Simulation summary

| Compound | Symmetry | Functional | Density of states within about 0.2 eV of the Fermi level [states/eV per atom] |
|---|---|---|---|
| Zn<sub>3</sub>In<sub>2</sub> | R-3m, no. 166 | LDA | 0.316 |